lead mercury protactinium bromide (PbHgPaBr<sub>6</sub>) (P-31c) by HSE06 => theoretical band gap 2.8 eV
nickel cobalt selenide (Ni<sub>2</sub>CoSe<sub>4</sub>) (C2/m) by HSE06 => theoretical band gap 0.0 eV
nickel vanadium sulfide (NiV<sub>2</sub>S<sub>4</sub>) (C2/m) by HSE06 => theoretical band gap 1.1 eV
Sc6Zr2O (C2/m) by r2SCAN => theoretical band gap 0.0 eV